DFT results

r2SCAN meta-GGA gives a Ga atom (bonded to 4 O; 2.96 Å from the defect) at an O vacancy (charge +2; the missing O was bonded to 2 In and 2 Ga; nearest metals Ga at 2.0 Å, Ga at 2.3 Å, In at 2.5 Å, In at 2.5 Å and Ga at 3.0 Å) in amorphous InGaZnO4 (cooled at 3 K/ps) (remark: such values missed their lab check; a learned potential made the glass) a quadrupole coupling C_Q of ⁷¹Ga of 15.6 MHz and a field-gradient asymmetry η of 0.10.
LAK on r2SCAN geometries predicts that a Ga atom (bonded to 5 O; 3.73 Å from the defect) at an O vacancy holding one H (charge -1; as H on metal; the missing O was bonded to 3 Ga; nearest metals Ga at 1.6 Å, Ga at 1.6 Å, Ga at 2.1 Å, Ga at 3.3 Å and Ga at 3.4 Å) in amorphous Ga2O3 (remark: such values missed their lab check; a learned potential made the glass; metals trap two of the electrons, and in HSE06 such forms are almost never as stable as charge +1; the sign means little, as η is near 1) has a quadrupole coupling C_Q of ⁷¹Ga of -29.8 MHz.